Simulation summary

At the PBEsol level, ZnHgAs2P2 [P2221] (2 + 2 superlattice) shows a volume of 21.4 Å³ per atom.

At the SevenNet-l3i5 (machine-learned potential) level, orthorhombic PdSTe [P2_12_12_1, #19] (remark: doubtful: it relaxed to a cell whose proportions differ from the given one's by over 8%) shows a volume of 24.8 Å³ per atom.

According to r2SCAN, PdPt2NiGe2 [P3m1] has a volume of 15.1 Å³ per atom.

According to HSE06, triclinic Cs2S4SeTe [P1, #1] has a volume of 35.5 Å³ per atom.